Calculated properties

the aqueous oxidation of the Si-Si bond of SiH(SiH3)2-SiH3 (a cluster model of silicon) by peracetic acid with HF, 3 further explicit waters, etchant at 1 mol/L, its parts already together, one-step oxidation
functional: ωB97M-V/SMD//B3LYP-D4
remark: this method missed its lab check
ΔG of the reactant complex vs. separated reactants (25 °C): 26.4 kJ mol⁻¹
Gibbs energy of the transition state relative to the separated reactants (2 Si-O bonds form, Si-Si breaks, O-O breaks and 2 H transfers, 25 °C): 119.1 kJ/mol
G(product complex) − G(separated reactants) at 25 °C: -458.0 kJ mol⁻¹